First-principles data

- hexagonal La2O3 in P-3m1, Cr on La's site, charge -1, spin 2, about C1 symmetry, nucleus: La with 7 O at 2.34 to 2.77 Å, 4.03 Å from the atom with the most spin: HSE06 (remark: hardly checked against measurements for such a metal; the isotropic part lacks core polarization) isotropic ¹³⁹La hyperfine coupling a 1.54 MHz, axial ¹³⁹La hyperfine coupling b (A∥ = a + 2b) 0.26 MHz
- alpha-Al2O3, complex of an O monovacancy and a substitutional La impurity at the Al site, charge +1, spin 1/2, about C1 symmetry, nucleus: La with 10 O at 2.15 to 3.00 Å, part of the defect, 2.99 Å from the atom with the most spin: r²SCAN on HSE06 geometries (remark: the isotropic part lacks core polarization) isotropic ¹³⁹La hyperfine coupling a 579 MHz, axial ¹³⁹La hyperfine coupling b (A∥ = a + 2b) 75.9 MHz